DFT results

Within r²SCAN+rVV10//rev-vdW-DF2, cyclo[C(C(CH2)(CH3))CHCHC(CH3)CHCH]* → cyclo[C(C(CH)(CH3))CHCHC(CH3)CHCH]* + H* on Ru(10-11) (remark: the same calculation in rev-vdW-DF2 missed its lab check) is found to have a barrier height from the adsorbed reactant to the transition state of 0.44 eV and a TS energy vs. gas-phase reactant of -4.29 eV. the reaction SiH4* → SiH3* + H* on Mo(110) precovered with 2.9 (CH3)3CN per nm² (1.75 nm² cell) was studied in rev-vdW-DF2 (remark: this method missed its lab check on clean surfaces' barriers; it may split as it lands), where its barrier height from the adsorbed reactant to the transition state equals 0.18 eV.